{"compound": "MoCl₅ adsorbed at the bare (010) face of β-Ga₂O₃", "system": "molecular adsorption, coverage 0.73 nm⁻²", "method": "r2SCAN+rVV10", "remark": "partly dissociated, with a bond stretched by over 18%; the gap nearly closes, so it's sensitive to the cell and method; the surface is metastable, as it has a lower form; at best metastable, as a reacted form is lower in r2SCAN+rVV10; a bond of the surface opens", "adsorbate net charge from Bader analysis [e]": -0.22, "VL shift upon adsorption [eV]": -0.05, "magnitude of the net Hirshfeld spin moment on the adsorbate [μ_B]": 1.03}